First-principles data

According to DFT-HSE06, O-site N near the a-HfO2/a-SiO2 interface (layer: amorphous HfO2, distance from interface 1: 1.3 Å, bonded atoms: 3 Hf) (remark: one site in one model; a metastable level; includes a wider rearrangement of the stack; not converged with the cell's size; this method missed its lab check; includes rebonding) has an E − EV of amorphous HfO2 for the vertical 0 → +1 transition of -0.18 eV, a structural relaxation energy after vertical charging, q = 0 to q = +1 of 2.25 eV and a total mass-weighted displacement, +1/0 of 24.8 amu^½ Å.